First-principles data

According to r2SCAN+rVV10, a single Cu adatom on Cu(100) under 3% biaxial compressive strain has a nearest-neighbor Cu distance at the lowest-energy site of 2.39 Å, a zad − z_top(clean) at the lowest-energy site of 1.66 Å, a net atomic charge from Bader analysis at the most stable site of -0.01 e and a magnitude of the adatom's Hirshfeld magnetic moment (spin only) at the lowest-energy site of 0.00 μB.